{"compound": "Sc3Bi2Se", "space_group": "Fddd", "method": "r2SCAN+rVV10", "density [g/cm³]": 7.15, "energy above competing phases [meV/atom]": 40, "cohesive energy [eV/atom]": 4.56, "states at Fermi level [per eV per atom]": 0.43}
{"compound": "GeMoO4", "space_group": "C2/m, no. 12", "method": "r2SCAN+U", "density [g/cm³]": 6.20, "energy above competing phases [meV/atom]": 34}
{"compound": "CuMg5O6", "space_group": "C2/m", "method": "DFT-r2SCAN", "density [g/cm³]": 4.16, "energy above competing phases [meV/atom]": 42, "cohesive energy [eV/atom]": 5.02}
{"compound": "TaNb2C3", "space_group": "C2/m", "method": "DFT-PBEsol", "density [g/cm³]": 10.14, "energy above competing phases [meV/atom]": 13, "states at Fermi level [per eV per atom]": 0.32}
{"compound": "LaV47N24", "space_group": "Cm", "method": "DFT-r2SCAN", "density [g/cm³]": 6.27, "energy above competing phases [meV/atom]": 68, "cohesive energy [eV/atom]": 5.72, "states at Fermi level [per eV per atom]": 0.53}
{"compound": "La4CoIn", "space_group": "F-43m, no. 216", "method": "r2SCAN+rVV10", "density [g/cm³]": 7.04, "energy above competing phases [meV/atom]": 47, "cohesive energy [eV/atom]": 4.33, "states at Fermi level [per eV per atom]": 1.03}
{"compound": "CaZn3Ga", "space_group": "I4mm", "method": "DFT-r2SCAN", "density [g/cm³]": 5.45, "energy above competing phases [meV/atom]": 22, "cohesive energy [eV/atom]": 2.20, "states at Fermi level [per eV per atom]": 0.39}
{"compound": "BaRh5As3", "space_group": "Cmcm", "method": "DFT-r2SCAN", "density [g/cm³]": 9.09, "energy above competing phases [meV/atom]": 14, "cohesive energy [eV/atom]": 4.89, "states at Fermi level [per eV per atom]": 0.45}
{"compound": "Au3In20CrSe32", "space_group": "Fmm2", "method": "r2SCAN+rVV10", "density [g/cm³]": 5.76, "energy above competing phases [meV/atom]": 43, "cohesive energy [eV/atom]": 3.36, "states at Fermi level [per eV per atom]": 0.05}
{"compound": "Ag2MgSiTe4", "space_group": "I-42m, no. 121", "method": "r2SCAN+rVV10", "density [g/cm³]": 5.25, "energy above competing phases [meV/atom]": 30, "cohesive energy [eV/atom]": 3.17}
{"compound": "Ta5Ga2Sn", "space_group": "Fmmm", "method": "DFT-r2SCAN", "density [g/cm³]": 13.91, "energy above competing phases [meV/atom]": 16, "cohesive energy [eV/atom]": 6.33, "states at Fermi level [per eV per atom]": 0.61}
{"compound": "SiSeS", "space_group": "P21/c", "method": "r2SCAN+D4", "density [g/cm³]": 3.09, "energy above competing phases [meV/atom]": 2, "measured": "SiSeS (phase not stated): density 2.63 g/cm³ (orthorhombic, shock-synthesised)"}
{"compound": "BiInO4", "space_group": "P2/c, no. 13", "method": "r2SCAN+rVV10", "density [g/cm³]": 8.28, "energy above competing phases [meV/atom]": 21, "cohesive energy [eV/atom]": 4.10}
{"compound": "Y2MgGe2", "space_group": "P4/mbm, no. 127", "method": "DFT-PBEsol", "density [g/cm³]": 5.31, "energy above competing phases [meV/atom]": -30, "states at Fermi level [per eV per atom]": 0.31}
{"compound": "MnSi2", "space_group": "P4/mmm, no. 123", "method": "DFT-r2SCAN", "density [g/cm³]": 4.81, "energy above competing phases [meV/atom]": 44, "cohesive energy [eV/atom]": 4.38, "states at Fermi level [per eV per atom]": 0.35, "measured": "MnSi2 (tetragonal): density 5.24 g/cm³"}
{"compound": "Ag16Cd7MnSi8O32", "space_group": "P1", "method": "DFT-r2SCAN", "density [g/cm³]": 6.45, "energy above competing phases [meV/atom]": 88, "cohesive energy [eV/atom]": 4.38}